clean Co(0001), ordered monolayer of the phosphonic acid C8H19O3P (R-PO(OH)2 → RPO3* + H2, R = octyl), 4.76 molecules per nm², 1 per cell by r2SCAN+rVV10 on rev-vdW-DF2 geometries (remark: not checked against measurements; uncertain by about 0.2 μB) -> spin moment change Δms of the FM slab on coating 0.8 μB per molecule